DFT results

α-cristobalite SiO2(101) with 4.9 single silanols per nm², band of the Mo-H stretch of MoH bonded to three Cl and O (one mode per cell) at the reacting site after the step O-MoCl4* + SiH4 → O-MoHCl3* + SiH3Cl (earlier: MoCl5 binds at O-H and loses Cl as HCl), 1.6 nm² cell
functional: r²SCAN+rVV10
remark: not checked against measurements; noisy force constants; the product may have lower forms
infrared intensity (per cell, field normal to the surface): 4.9 km/mol